an isolated pair of neutral Zr and Nb atoms, lowest electronic state found, relative to the separate atoms / scalar-relativistic PBE0 (remark: not checked against measurements) / pair potential V(r) at r = 1.3 Å 42.62 eV / pair potential V(r) at r = 1.4 Å 24.37 eV / pair potential V(r) at r = 1.5 Å 12.84 eV / pair potential V(r) at r = 1.6 Å 5.730 eV / pair potential V(r) at r = 1.8 Å -1.116 eV / pair potential V(r) at r = 2 Å -3.026 eV
CHCN(a) → CH(a) + CN(a) at the Si-terminated CoSi₂(111) surface / harmonic transition-state theory on optB88-vdW//rev-vdW-DF2 (remark: the same calculation in rev-vdW-DF2 missed its lab check on barriers) / log10 k_fwd (s⁻¹) at 200 °C -1.0 / log10 k_fwd (s⁻¹) at 300 °C 1.4 / log10 k_fwd (s⁻¹) at 400 °C 3.1 / log10 of the reverse rate constant in s⁻¹ at 300 °C, per site at unit coverages 9.0
ordered Hf₀.₅Zr₀.₅O₂ in Pc, No. 7, carbon–carbon defect pair (C(O)–C(O)), polar orthorhombic phase, Hf and Zr in alternate (001) planes, charge -2, on the O site with 2 Hf at 2.12 to 2.24 Å and 2 Zr at 2.15 to 2.26 Å and the O site with 2 Zr at 2.03 to 2.16 Å and 1 Hf at 2.13 Å, atom: C with 1 C at 1.52 Å, 2 Hf at 2.15 to 2.24 Å and 2 Zr at 2.16 to 2.29 Å, part of the defect / HSE06 ΔSCF on r²SCAN geometries (remark: such values missed their lab check) / C 1s BE shift referenced to the carbon-on-oxygen defect with charge -2 1.63 eV
nickel disilicide (NiSi₂), close-packed ledge of type A, with a fourfold microfacet, on (111)-oriented surfaces, CaF2-type, no reconstruction, vicinal (113) with 5.5 Å wide terraces ending in a complete Si-Ni-Si trilayer, step one trilayer high, 2nd-lowest-energy edge (PBEsol, mid-range μ), minimum edge CN = 5 on Si, +1 Si per period vs. bulk plus terraces / RPBE on rescaled PBEsol geometries (remark: the same calculation in r2SCAN+rVV10 missed its lab check) / step-edge formation energy per repeat (Δμ at the centre of the window between the elemental limits) 971 meV / step energy per unit length at chemical potentials midway between the pure-element limits 250.7 meV/Å / nickel-rich step-edge formation energy per repeat (μ_Ni at its pure-element value) 1205 meV / silicon-rich step-edge formation energy per repeat (μ_Si at its pure-element value) 736 meV